{"compound": "Au3Bi5Sb", "space_group": "P31m", "method": "GGA-PBEsol", "lowest optical phonon at the zone centre (negative if imaginary) [cm⁻¹]": 28.33}